PBEsol on HSE06 geometries predicts that an O vacancy with added Cl (charge +1; 0.4 Å into the amorphous SiO2 from the interface; nearest its centre are Cl at 0.0 Å, Si at 2.1 Å and In at 2.6 Å) in a stack of a-SiO2/a-InGaZnO4 stack (model 2) (remark: atoms' shifts narrowly missed their lab check; one small model of the interface; includes a wider rearrangement of the stack) has an initial-state O 1s BE with the defect minus that without it, for one atom 3.1 Å from the defect center of 0.35 eV, an initial-state O 1s BE with the defect minus that without it, for one atom 3.2 Å from the defect center of 0.43 eV, an initial-state ΔBE(O 1s) due to the defect (single atom, lower ΔBE of 2 site types 3.3 Å from defect center) of -0.27 eV, an initial-state O 1s core-level shift (CLS) in binding energy due to the defect for a single atom at 3.3 Å from its centre (higher in value of 2 inequivalent sites there) of 0.13 eV, an initial-state Si 2p BE with the defect minus that without it, for one atom 3.3 Å from the defect center of -0.05 eV and an initial-state O 1s BE with the defect minus that without it, for one atom 3.4 Å from the defect center of 0.29 eV.